First-principles data

Formula	Space group	System	Functional	Result
(110)-oriented Rh1 Sb2 Ti5 surface	I4/mcm, No. 140	a half-occupied layer of Ti₂Sb₂ termination above 2 Ti	r2SCAN	change in distance of the outermost Ti atoms from the slab midplane on relaxation -0.26 Å; change in distance of the outermost Sb atoms from the slab midplane on relaxation 0.07 Å
(011)-oriented La1 Pd5 Si2 surface	Immm, No. 71	a half-occupied layer of La termination above Pd	r2SCAN	change in distance of the outermost La atoms from the slab midplane on relaxation -0.38 Å
(112̄)-oriented As3 La6 P1 S2 surface	C2/m, No. 12	As3 La6 P1 S2 termination above As3 La6 P1 S2	r²SCAN+rVV10	change in distance of the outermost La atoms from the slab midplane on relaxation -0.11 Å; change in distance of the outermost As atoms from the slab midplane on relaxation 0.05 Å; change in distance of the outermost S atoms from the slab midplane on relaxation -0.02 Å; change in distance of the outermost P atoms from the slab midplane on relaxation 0.00 Å
U3Si2C2	I4/mmm	(001) surface, ending in half a plane of U over Si, U and C	r2SCAN	change in distance of the outermost U atoms from the slab midplane on relaxation -0.50 Å
(110)-oriented Mg2 Rh3 Zn1 surface	Cmmm, No. 65	a half-occupied layer of Rh termination above Mg, Rh and Zn	r2SCAN	change in distance of the outermost Rh atoms from the slab midplane on relaxation -0.33 Å
(0001)-oriented WC-type tungsten mononitride surface	-	a half-occupied layer of N termination above W	r2SCAN	change in distance of the outermost N atoms from the slab midplane on relaxation -0.28 Å
(111)-oriented Hf3 N1 Ta1 surface	Pm3̄m, No. 221	a half-occupied layer of N termination above Hf₃Ta	r2SCAN	change in distance of the outermost N atoms from the slab midplane on relaxation -0.42 Å
(101̄4)-oriented rhombohedral perovskite LAO surface	-	O termination above LaAlO	r2SCAN	change in distance of the outermost O atoms from the slab midplane on relaxation -0.24 Å
(110)-oriented Nb5 Sb4 surface	I4/m, No. 87	Sb termination above Nb	r2SCAN	change in distance of the outermost Sb atoms from the slab midplane on relaxation 0.02 Å
Sc2Mn3Ru	C2/m	(110) surface, ending in half a plane of Mn over Sc	r2SCAN	change in distance of the outermost Mn atoms from the slab midplane on relaxation 0.03 Å
orthorhombic LaYO3	Pnma	(100) surface, ending in 2 O over LaO	r2SCAN	change in distance of the outermost O atoms from the slab midplane on relaxation -0.40 Å
(110)-oriented In3 O8 P2 surface	I4̄3d, No. 220	a half-occupied layer of O termination above O (out of PO₃), a half-occupied layer of In₂P₂O₄, PO₂ (out of PO₃), a half-occupied layer of O and In₄O₂	r2SCAN	change in distance of the outermost O atoms from the slab midplane on relaxation -1.01 Å